Calculated properties

thermal-mode ALD of WSi$_{2}$, step 1 WF$_{6}$, step 2 SiH$_{3}$CH$_{3}$, on the Si-terminated tetragonal WSi$_{2}$(112) growth surface, doses: 10 Pa for 2 s then 100 Pa for 10 s, with 5 s purges | a mean-field microkinetic model on rev-vdW-DF2 (worse than guessing on published processes) (remark: this model missed its lab check; some by-products' volatility is assumed; saturation is unsure, as dense layers rebuild the surface; self-limited growth, with solid C favoured; the amount may depend on the film's assumed reach) | net per-cycle W growth at 400 °C: 10 atoms/nm²
thermal ALD of W on W(110) from WH2Cp2, then CH3CH2I, then H2, doses: 10 Pa for 2 s then 100 Pa for 10 s then 100 Pa for 10 s, with 5 s purges | a mean-field microkinetic model on r²SCAN+rVV10//rev-vdW-DF2 (worse than guessing on published processes) (remark: this model missed its lab check; the precursor already loosens a ligand as it lands; the model has no sink for the precursor's carbon, so any that stays limits growth; no growth of W, with solid C favoured; that may be false, as this functional puts deposition too far uphill) | net per-cycle W growth at 100 °C: 0.00 atoms/nm² | net per-cycle W growth at 200 °C: 0.00 atoms/nm²